Calculated properties

ScPtCo2 (P4/mmm) | r2SCAN-L | density of electronic states g(E) within roughly 0.2 eV on either side of the Fermi level: 0.660 states/eV per atom | average Fermi velocity: 2.900 10⁵ m/s | spin polarisation near the Fermi level: -79.76 % | highest spin moment of any atom: 1.538 μB
Pt5PbP (P4/mmm), -2.4% biaxial strain in the (110) plane | r2SCAN+rVV10 | density of electronic states g(E) within roughly 0.2 eV on either side of the Fermi level: 0.411 states/eV per atom | E_strained − E_unstrained: 23.25 meV/atom | direction-averaged in-plane stress σip (positive for tension): -9.163 GPa
ZnCu2Ag2 (#166), cell parameters taken from Pt2Cu2Zn | r2SCAN+rVV10 | density of electronic states g(E) within roughly 0.2 eV on either side of the Fermi level: 0.256 states/eV per atom
BiNi6Cr (#123) | PBEsol | density of electronic states g(E) within roughly 0.2 eV on either side of the Fermi level: 1.040 states/eV per atom | spin polarisation near the Fermi level: 50.17 % | highest spin moment of any atom: 1.891 μB
Rh3Mn2In (#123), uniaxial strain ε = -0.8% along [001] | LDA (VWN) | density of electronic states g(E) within roughly 0.2 eV on either side of the Fermi level: 0.629 states/eV per atom | spin polarisation near the Fermi level: 75.16 % | highest spin moment of any atom: 3.355 μB
FeRe7 (#225) | LDA (VWN) | density of electronic states g(E) within roughly 0.2 eV on either side of the Fermi level: 0.876 states/eV per atom | spin polarisation near the Fermi level: -8.71 % | highest spin moment of any atom: 0.377 μB
Ag3Au4Pd (#139), (001) plane strained biaxially by +2.4% | optB88-vdW | density of electronic states g(E) within roughly 0.2 eV on either side of the Fermi level: 0.288 states/eV per atom
Fe2AsI (#160) | rev-vdW-DF2 (remark: doubtful: the run may have ended in a false, metastable or unconverged electronic or spin state) | density of electronic states g(E) within roughly 0.2 eV on either side of the Fermi level: 0.988 states/eV per atom | average Fermi velocity: 2.039 10⁵ m/s | spin polarisation near the Fermi level: 14.08 % | highest spin moment of any atom: 2.391 μB
Pd7Hf (#225), at 1.5 GPa | HSE06 | density of electronic states g(E) within roughly 0.2 eV on either side of the Fermi level: 0.342 states/eV per atom
ordered HfSb0.5As0.25P0.25 (#164) | r2SCAN+SOC | density of electronic states g(E) within roughly 0.2 eV on either side of the Fermi level: 0.205 states/eV per atom
LuB2C2 (#127) | PBEsol | density of electronic states g(E) within roughly 0.2 eV on either side of the Fermi level: 0.149 states/eV per atom
Ni2Cu4Pd (#2) | PBEsol | density of electronic states g(E) within roughly 0.2 eV on either side of the Fermi level: 0.757 states/eV per atom | GH: 67.50 GPa | Hill Young's modulus EH: 181.1 GPa | ν_VRH: 0.342 | polycrystalline longitudinal elastic wave velocity vl: 5.342 km/s | isotropic aggregate VS: 2.619 km/s
Al4Cu4NiCo (#8), at 4.5 GPa | LDA | density of electronic states g(E) within roughly 0.2 eV on either side of the Fermi level: 0.516 states/eV per atom
1T-NbSe2 | rVV10 | density of electronic states g(E) within roughly 0.2 eV on either side of the Fermi level: 0.643 states/eV per atom | average Fermi velocity: 4.312 10⁵ m/s
AuPdTaMg (#99) | optB88-vdW | density of electronic states g(E) within roughly 0.2 eV on either side of the Fermi level: 0.616 states/eV per atom | average Fermi velocity: 5.216 10⁵ m/s
W2NbSe4Te2 (#156) | HSE06 | density of electronic states g(E) within roughly 0.2 eV on either side of the Fermi level: 0.412 states/eV per atom